{"compound": "a-InGaZnO4 obtained at a quenching rate of 270 K ps⁻¹", "system": "Zn atom (bonded to 4 O; to 3 O without the defect; 3.82 Å from the defect) at interstitial H (charge -1; as H on metal; nearest metals Zn at 1.6 Å, Zn at 1.8 Å, In at 2.7 Å, Zn at 3.2 Å and Zn at 3.6 Å)", "method": "LAK on r2SCAN geometries", "remark": "such values missed their lab check; a learned potential made the glass; the structure isn't a minimum in HSE06; usually not the lowest form at this charge", "C_Q(⁶⁷Zn) [MHz]": 47.3}